compound & space group & system & theory & calculated band gap [eV] \\
\hline
KBiO2 & C2/c, no. 15 & (100) surface plane, 15.9 Å film & r2SCAN & 2.25 \\
PtAu4 & I4/m & (101) surface, 3.4 Å film & r2SCAN & 0.00 \\